DFT results

formula; space group; case; functional; remark; result
SrMgZn; P4/nmm; (101) surface, 7.9 Å film; r2SCAN+rVV10+SOC; -; surface energy per unit area 0.8 J m-2
BaSnNb2O8; C2/m; (100) surface, 4.5 Å film; HSE06; -; "mean NN distance 1.891 angstrom; geometric slab thickness excluding atomic radii 2.240 angstrom; minimum nearest-neighbour distance 1.720 angstrom"
HfV2O7; Pa-3; Ge substituting for O (next to 2 V), 1 in 28; HSE06; -; energy of substitution 7.1 eV
(010) YCuSTe surface; P2_1/c; 11.0 Å thick film; SevenNet-0+D3(BJ) (machine-learned potential); -; surface energy per unit area 0.9 J m-2
Rb4CuAu3O8; Cm; -; MACE-MPA-0 (machine-learned potential); -; formation energy per atom -1.0 eV per atom
BaSrCd3Hg; R3m; -; PET-OMAD-S (machine-learned potential); -; V/N 28 Å3/atom
(001) Gd2SCl4 surface; C2/c; 3.4 Å thick film; HSE06; -; electron affinity χ 3.0 eV
RbCu4Se3; P4/mmm; Zn on the Cu site, 1/16 substitution; MACE-MPA-0 (machine-learned potential); -; energy of substitution -0.8 eV
Cu5Zn2Al; -; (100) film, about 7 Å thick ({110} on the underlying tetragonal axes), with In for the outermost Al; GAM; -; WF 4.2 eV
Co3CuAl4; P2/m; Ni substituting for Cu, 1 in 4; PBEsol; -; DOS within ~0.4 eV of E_F 0.575 states/eV per atom
ordered LiInS0.5Te1.5; C2; -; evGW@r2SCAN; -; "calculated largest energy gap near the Fermi level 2.679 eV; calculated gap between the highest occupied and lowest unoccupied levels 2.679 eV"
(100) CsCuS surface; Cmcm; 10.5 Å thick film; PBEsol; -; calculated lowest direct bandgap 0.990 eV
PdPt3S4; P4_2/m; As on the S site, 1/16 substitution; r2SCAN; -; "lattice parameter a 6.449 angstrom; unit cell dimension c 6.665 angstrom; average bond length at the dopant site (4 nearest neighbors) 2.398 angstrom; volume change per atom 0.975 %"
Cr3Rh7; C2/m; -; MACE-MPA-0 (machine-learned potential); not the ground state; "polycrystalline shear modulus in the Voigt-Reuss-Hill approximation 141.1 GPa; VRH Young's modulus 351.6 GPa; ν_H 0.246; longitudinal sound speed in the polycrystalline material 6.297 km/s; polycrystalline shear wave velocity 3.654 km/s; Θ_D (elastic) 503.6 K"
LaPd4Ag2; I4/mmm; neutral Ag vacancy, 28-atom cell; r2SCAN; -; DOS within ~0.4 eV of E_F 0.391 states/eV per atom
(110) ZrPdNiSn surface; F-43m; 9.1 Å thick film; r2SCAN; -; calculated E_gap 0.0 eV
ordered AlP0.5As0.5; C2/m; neutral As vacancy, 32-atom supercell, elemental reference states; r2SCAN; -; formation enthalpy 1.6 eV
Rb2NiBr4Cl2; I4/mmm; (101) surface, 17.3 Å film; PBEsol; -; WF 5.7 eV
(101) CaTaGe surface; P4/nmm; 7.2 Å thick film; AM05; -; WF 1.7 eV
TaPtIn; F-43m; -; PET-OMat-S (machine-learned potential); -; "polycrystalline shear modulus in the Voigt-Reuss-Hill approximation 55.82 GPa; VRH Young's modulus 149.6 GPa; elastic stiffness constant C11 219.3 GPa; elastic stiffness constant C12 124.7 GPa; elastic stiffness constant C44 62.31 GPa; ν_H 0.340"
Hf4AlC2Se; P-6m2; neutral antisite Se on the C sublattice, 32-atom supercell, elemental reference states; PET-MAD-S 1.6 (machine-learned potential); -; formation enthalpy 2.3 eV
V4AuC2S; P-6m2; neutral antisite S on the Au sublattice, 32-atom simulation cell; r2SCAN; -; DOS within ~0.4 eV of E_F 0.622 states/eV per atom
(11-20) MgLaNi2P2 surface; P-3m1; 7.9 Å thick film; r2SCAN+rVV10; -; surface energy per unit area 1.4 J m-2
LaPd4P2; P42/mnm; neutral N interstitial, 28-atom cell, from the pure elements; BEEF-vdW; doubtful: it includes the strain energy of another functional's geometry; formation enthalpy 0.6 eV